Computed values

formula; space group; system; method; remark; shortest Si-C bond length at the C core [Å]; longest Si–C bond length in the C dislocation core [Å]
silicon carbide; P6_3mc, No. 186; (0001) Shockley partial with b = 1/3⟨1-100⟩ and 30° character, 4H polytype, Burgers vector 1/3⟨1-100⟩, line along ⟨11-20⟩, glide plane (0001), core structure: shuffle set, without the glide set's core column, dipole array with cores 17 Å apart; DFT-r2SCAN; "not checked against measurements; the cell has little or no gap, so it may not be converged"; 1.79; 1.96